| crystal | system | theory | remark | shortest bond length B-Cl [Å] | longest bond length B-Cl [Å] | bond length B-N (to the surface) [Å] | height above the adsorbate-free surface's top heavy atom [Å] |
|---|---|---|---|---|---|---|---|
| a-Si<sub>3</sub>N<sub>4</sub> whose surface holds 4.3 F and 4.3 NH per nm² | B atom (bonded to 3 Cl, and to N of the surface) of intact adsorbed BCl3, adsorbed at a surface density of 0.86 × 10¹⁴ per cm² | r2SCAN+rVV10 | one small patch, and a learned potential made the glass; the surface is metastable, as it has a lower form | 1.82 | 1.86 | 1.58 | 0.6 |